Computed values

According to rev-vdW-DF2, an ordered monolayer of the alkyne C12H5F17 (R-C≡CH → RCC* + ½ H2, R = 1H,1H,2H,2H-perfluorodecyl) on clean Ru(0001) (packing density 2.27 molecules/nm², 1 per supercell) (remark: this kind of calculation missed its lab check; such tilts were far too large) has a tilt of the tails from the surface normal of 52 degrees. According to r2SCAN ΔSCF on r2SCAN+rVV10 geometries, an O atom (in MoO2; bonded to Mo) of the adsorbed product of the step O-H* + O-MoO2Cl* → (O)2MoO2* + HCl (earlier: MoO2Cl2 binds at O-H and loses Cl as HCl) on hydroxylated monoclinic HfO2(-111), with 2.3 terminal OH and 2.3 bridging OH per nm² (coverage 0.76 per nm²) (remark: its lab check passed, but had no case like this; the product may have lower forms) has a core-level O 1s binding energy (from the vacuum level of the adsorbate-free surface, calibrated to one measured line) of 535.30 eV, a core-level O 1s binding-energy shift (relative to the substrate's own line) of 0.10 eV, an initial-state part of the O 1s shift (relative to the substrate's own line) of 0.23 eV and a final-state (screening) part of the O 1s shift (relative to the substrate's own line) of -0.13 eV. At the DFT-r2SCAN level, the vacancy–S complex (V_Ga–S_O) in beta-gallium(III) oxide (occupying the Ga(4 O, mean 1.84 Å) and O(4 Ga, mean 2.01 Å) sites, net magnetization 1 μB in charge state +2 and 0 μB in charge state +1, metastable configuration in charge states +2 and +1) (remark: it has rearranged away from the named sites; one charge is never the lowest (negative U); the same atoms are lower as another defect; such values missed their lab check) shows an emission width at 0 K (electron capture at charge +2) of 0.56 eV. At the DFT-r2SCAN level, an O atom (bonded to 1 In and 2 Ga; 3.73 Å from the defect) at interstitial H (charge +1; as a hydroxyl; nearest metals Ga at 2.4 Å, Zn at 2.5 Å, In at 2.6 Å, In at 2.8 Å and Zn at 3.4 Å) in amorphous indium gallium zinc oxide with an atomic ratio of In:Ga:Zn = 1:4:1 (remark: such values missed their lab check; a learned potential made the glass) shows a quadrupole coupling C_Q of ¹⁷O of 4.23 MHz and a field-gradient asymmetry η of 0.53. According to B3LYP-D4/C-PCM, the third transition state in the aqueous cleavage of the Si-Ge bond of Si(OH)2-Ge on an edge of a ten-atom cage cut from silicon and capped with H, as on a (100) face, with Si elsewhere (a cluster model of SiGe) by HF2⁻ (3 further explicit waters, etchant at 1 mol/L, associative path; at this point: H transfer) has a Si-Ge distance (bond to the leaving group) of 4.193 Å and a magnitude of the imaginary frequency of 1475 cm-1. At the r2SCAN+rVV10//rev-vdW-DF2 level, Cu atom on the Al-terminated θ-CuAl₂(001) surface precovered with 19.2 H/nm² (surface cell area 1.46 nm²) (remark: the same calculation in rev-vdW-DF2 missed its lab check on clean surfaces; the surface itself rearranges) shows a change in adsorption energy from the clean surface (positive if weaker) of -0.87 eV. At the HISS level, N on O's site near the interface of amorphous Al2O3 on amorphous InGa3Zn2O8 (6.3 Å into the amorphous InGa3Zn2O8 from interface 1) (remark: one site in one model; a metastable level in HSE06; the glass itself may hold the carrier; includes a wider rearrangement of the stack; its depth differs with its charge; the same calculation in HSE06 missed its lab check) shows a transition level above valence band of amorphous InGa3Zn2O8 (+2/+1) of 2.82 eV. According to DD-PBE0 on HSE06 geometries, the vacancy–N complex (V_O–N_O) in cubic yttria (charge +2, spin 1/2, about C1 symmetry, nucleus: Y with 4 O at 2.16 to 2.24 Å and 1 N at 2.21 Å, 2.21 Å from the atom with the most spin) (remark: the isotropic part lacks core polarization) has an isotropic ⁸⁹Y hyperfine coupling a of -27.6 MHz and an axial ⁸⁹Y hyperfine coupling b (A∥ = a + 2b) of -7.60 MHz. At the r2SCAN+rVV10 on rescaled rev-vdW-DF2 geometries level, Ir substituting for one Mo atom at a depth of 2.4 Å in Si-terminated hexagonal MoSi₂(101̄1) (remark: the same calculation in rev-vdW-DF2 missed its lab check on pure metals) shows a substitution energy (Ir taken from solid Ir, Mo returned to solid Mo) of -0.10 eV and a segregation energy (from the like site 4.6 Å deep, negative if this site is favored) of -0.71 eV. At the DFT-PBEsol level, Cu randomly substituted for Al in Al₃Sc (scandium trialuminide) (space group Pm3̄m) (defect-to-lattice-site ratio 5.8:100, corresponding to 8% of the aluminum positions) shows a typical distance from Cu to the nearest Cu of 3.28 Å, a typical distance from Cu to the nearest Sc of 2.88 Å, a typical distance from Cu to the nearest Al of 2.74 Å, a typical distance from Sc to the nearest Sc of 4.03 Å, a typical distance from Sc to the nearest Al of 2.84 Å and a typical distance from Al to the nearest Al of 2.83 Å. According to DFT-PBEsol, Pt/Al(100) (single adatom) (remark: the same calculation in r2SCAN+rVV10 missed its lab check on metal adatoms; the adatom is partly embedded, or the surface buckles under it) has an adsorption energy from the free atom (negative if bound) of -8.254 eV. According to r2SCAN ΔSCF on r2SCAN+rVV10 geometries, a surface Si atom (bonded to H and 3 Si; 1.5 Å below the adsorbate-free surface's top heavy atom) beside reacted SiH3(NMe2) (split into C2H8FNSi (with F from the slab, with no bond to the surface) and H (on Si)) on Si(100)-(2×1):F with F–Si–Si–F dimers (at a coverage of 0.85/nm²) (remark: its lab check passed, but had no case like this; other products may be lower) has a core-level Si 2p3/2 binding energy (from the vacuum level of the adsorbate-free surface, calibrated to one measured line) of 105.68 eV, a core-level Si 2p3/2 binding-energy shift (relative to the substrate's own line) of 0.14 eV, an initial-state part of the Si 2p3/2 shift (relative to the substrate's own line) of -0.14 eV and a final-state (screening) part of the Si 2p3/2 shift (relative to the substrate's own line) of 0.28 eV. At the PBEsol on HSE06 geometries level, the O–Ga complex (O_C–Ga_Si) in 4H-silicon carbide (4H polytype, charge 0, spin 1/2, on the hexagonal site of Si and the quasi-cubic site of C, about C1 symmetry, nucleus: Si with 3 C at 1.85 Å, with the most spin) (remark: the isotropic part lacks core polarization) shows an isotropic ²⁹Si hyperfine coupling a of -151 MHz and an axial ²⁹Si hyperfine coupling b (A∥ = a + 2b) of -44.5 MHz. According to HSE06-D3(BJ)//r2SCAN+rVV10, the etch step *Ga + *SbH2 + HBr(g) → *Ga-Br + SbH3(g) (HBr turning SbH2 into SbH3; once the site has reacted with 2 HBr) on bare GaSb(110) (1.58 nm² cell) (remark: not checked against measurements; a higher saddle may lie on the way; the barrier may be largely the molecule's release from another site; the saddle covers only a later part of the step) has an activation barrier (from the adsorbed state) of 0.72 eV and a transition-state energy (relative to the separated reactants) of 0.10 eV. According to RPBE//r2SCAN+rVV10, the reaction La(Me2amd)3* → La vacancy + La(Me2amd)3(g) (Me2amd = N,N'-dimethylacetamidinate) at a top La atom (originally bonded to 8 Cl) on LaCl₃(101̄0) slab (1.96 nm² surface cell) (remark: not checked against measurements; a state may be metastable) has a desorption energy of the etch product of -0.25 eV. According to DD-PBE0 on HSE06 geometries, the vacancy–Cl complex (V_O–Cl_O) in monoclinic zirconium dioxide (q = +2, S = 1/2, 3-fold and 3-fold coordinated O sites with mean Zr–O distances of 2.09 and 2.09 Å, approximate C1 symmetry) has a net spin on all the Cl atoms of 0.08 electrons, a net spin on all the O atoms of 0.27 electrons and a net spin on all the Zr atoms of 0.65 electrons. According to r2SCAN+rVV10 with HSE06 band edges, a Sn substitutional on S (Sn_S) in Ge₄SeS₃ (space group P1̄) (chemically ordered alloy, 2i position with 3 germanium neighbours averaging 2.43 Å away, growth most favourable to incorporation there, tin and sulfur chemical potentials of -0.47 and -0.6 eV with respect to their elemental values) (remark: not checked against measurements) has a formation energy with Fermi level at valence band top (charge +4) of 1.78 eV, a formation energy with Fermi level at valence band top (charge +3) of 1.52 eV, a formation energy with Fermi level at valence band top (charge +1) of 2.03 eV, a formation energy with Fermi level at valence band top (charge 0) of 2.34 eV, a formation energy with Fermi level at valence band top (charge -1) of 3.17 eV and a formation energy with Fermi level at valence band top (charge -2) of 4.06 eV. At the r2SCAN with HSE06 band edges level, a Sr substitutional on Ga (Sr_Ga) in Ga₃AlP₄ (space group P4̄3m) (atomically ordered alloy, growth limit most favourable to defect formation, strontium and gallium chemical potentials of -2.39 and -0.81 eV, respectively, measured from the elements) (remark: not converged with the cell's size; not checked against measurements) shows a formation energy with Fermi level at valence band top (charge +1) of 3.46 eV, a formation energy with Fermi level at valence band top (charge 0) of 3.50 eV, a formation energy with Fermi level at valence band top (charge -1) of 4.17 eV and a formation energy with Fermi level in mid gap of 3.03 eV. According to harmonic transition-state theory on r2SCAN+rVV10//rev-vdW-DF2, CH₃CH₂I(a) → CH₂CH₂I(a) + H(a) on the Mo(110) surface with a preadsorbed oxygen density of 10.7 atoms/nm² (surface cell area 1.12 nm²) (remark: the same calculation in rev-vdW-DF2 missed its lab check on clean surfaces' barriers; the layer has a lower arrangement that the search missed; the barrier may be too high, as the path starts above the reactants' lowest state; the layer rearranges into a higher form than its reference, and a lower one may exist; further bonds break past the saddle) has a log10 of the forward rate constant in s⁻¹ (200 °C) of 0.6, a log10 of the forward rate constant in s⁻¹ (300 °C) of 2.5 and a log10 of the forward rate constant in s⁻¹ (400 °C) of 3.9. According to DFT-HSE06, a Fe substitutional on Al (Fe_Al) in CuAu-I GaAlAs₂ (atomically ordered alloy, each species in equilibrium with its pure elemental phase) (remark: a hybrid suits this metal reservoir poorly; not checked against measurements) has a formation energy with Fermi level in mid gap of 1.32 eV, a most stable charge with Fermi level in mid gap of -1 e, a formation energy with Fermi level at valence band top (charge 0) of 1.67 eV and a formation energy with Fermi level at valence band top (charge -1) of 2.25 eV. According to rev-vdW-DF2 on r2SCAN+rVV10 geometries, one He atom in amorphous-phase CaMgSi₂O₆ (remark: not checked against measurements; a learned potential made the glass) has a solution energy at the lowest site (from the free gas, negative if bound, median over 5 cells) of 0.07 eV. According to transition-state theory on RPBE with PBEsol's prefactor, a single Al adatom at a close-packed step of Nb(110) (remark: the same calculation in r2SCAN+rVV10 missed its lab check on barriers; the slab's magnetism may be an artefact) has a rate per path of descending the step by a hop (25 °C) of 0.015 s⁻¹, a rate per path of descending the step by a hop (100 °C) of 13 s⁻¹, a rate per path of descending the step by a hop (250 °C) of 27000 s⁻¹ and a rate per path of descending the step by a hop (400 °C) of 1.9e+06 s⁻¹. At the DFT-PBEsol level, the band of the C-C stretch of CH3 bonded to C (mixed with the rock of CH3 bonded to C; antisymmetric N-C stretch of CH2 bonded to C and N; the higher in wavenumber of 2 such; one mode per cell) at the reacting site before the step O-H* + O-SiH2(NEt2)* → (O)2SiH2* + HNEt2 (earlier: SiH2(NEt2)2 binds at O-H and loses NEt2 as HNEt2) on a-InGaZnO₄ terminated by OH at an areal density of 6.9 nm⁻² (cell area 1.2 nm²) (remark: one small patch, and a learned potential made the glass) shows a mean length of the stretching bonds of 1.519 Å. At the DFT-HSE06 level, an O vacancy near the interface of Al2O3 on Ga-terminated GaAs(001) (4.7 Å into the amorphous Al2O3 from interface 2, the lower cation-terminated (001) face of GaAs against Al2O3, at a site bonded to 4 Al) (remark: one site in one model; one charge is only metastable; includes a wider rearrangement of the stack; not converged with the cell's size; a lower structure may be missing; this method missed its lab check; includes rebonding) shows a vertical level above valence band of GaAs (charge +1 to +2) of -0.04 eV, a relaxation energy after the vertical transition (charge +1 to +2) of 1.60 eV and a mass-weighted displacement ΔQ between the charge states (+2/+1) of 16.2 amu^½ Å. At the DFT-PBEsol level, migration of magnesium in the plane of the coincidence interface between Rh(111) and the N-terminated (111) face of TiN (surface cell ratio 16:13, misorientation 13.9°, ε1 = -0.4% and ε2 = -0.4% in TiN) (remark: the same calculation in r2SCAN missed its lab check; an idealized interface) shows a segregation energy from its most stable site in bulk Rh (negative if bound) of -1.18 eV. At the LAK on r2SCAN geometries level, an O atom (bonded to 2 Ga and 1 Zn; 3.10 Å from the defect) at an O vacancy (charge +2; the missing O was bonded to 2 Ga and 2 Zn; nearest metals Ga at 1.8 Å, Ga at 2.0 Å, Zn at 2.1 Å, Zn at 2.6 Å and Zn at 3.4 Å) in amorphous gallium zinc oxide with an atomic Ga:Zn ratio of 1:1 (remark: such values missed their lab check; a learned potential made the glass) shows a quadrupole coupling C_Q of ¹⁷O of 4.29 MHz. At the r2SCAN ΔSCF on r2SCAN+rVV10 geometries level, a surface Ti atom (bonded to 5 N, and to Co of the adsorbate; level with the adsorbate-free surface's top heavy atom) beside the adsorbed product of the step CCTBA → CO* + C11H10Co2O5* (CCTBA dissociates at its Co-C bond) on pristine TiN(100) (at a coverage of 0.86/nm²) (remark: its lab check passed, but had no case like this; its calibration, in a metal, may not carry over; the product may have lower forms) shows a core-level Ti 2p3/2 binding energy (from the Fermi level, calibrated to one measured line) of 455.01 eV. At the DFT-r2SCAN level, Fe migration by the vacancy mechanism in ZrB2 (space group P6/mmm) (on Zr's site, paired with a vacancy of Zr) (remark: not checked against measurements; may not be converged with the cell's size) shows a solute-vacancy binding energy (positive if they attract) of 0.00 eV. At the r2SCAN on HSE06 geometries level, a Sc substitutional on La (Sc_La) in A-type lanthana (charge -1, spin 1/2, about Cs symmetry, nucleus: O with 4 La at 2.32 to 2.43 Å, 2.34 Å from the atom with the most spin, mean of 2 alike) (remark: the cell is far too small for this state) shows a quadrupole coupling eQVzz/h of ¹⁷O of 0.87 MHz and a net spin on the atom (in its Voronoi cell) of 0.066 electrons. At the optB88-vdW//rev-vdW-DF2 level, SiH₃SiH₂ on Ni/Si-terminated NiSi(111) with 1.3 iPr-amd nm⁻² preadsorbed (1.54 nm² cell, iPr-amd: N,N'-diisopropylacetamidinate) (remark: the same calculation in rev-vdW-DF2 missed its lab check on clean surfaces; the clean surface's cell may differ in width) shows a change in adsorption energy from the clean surface (positive if weaker) of -0.13 eV. At the B2GP-PLYP-D3(BJ)//ωB97X-D3(BJ) level, the gas-phase ion-pair formation e⁻ + CoEt(CO)4 → Co(CO)4⁻ + C2H5⁺ + e⁻ (remark: not checked against measurements; the double hybrid and the other functionals disagree) shows a thermochemical threshold energy at 0 K of 4.64 eV. At the r2SCAN+rVV10//rev-vdW-DF2 level, AlBrCl₂ adsorbate on D0₂₃-type ZrAl₃(110), Al termination (remark: the same calculation in rev-vdW-DF2 missed its lab check on binding energies) shows a harmonic free energy of adsorption at 10 Pa (200 °C) of -1.03 eV, a harmonic free energy of adsorption at 10 Pa (300 °C) of -0.77 eV and a harmonic free energy of adsorption at 10 Pa (400 °C) of -0.51 eV.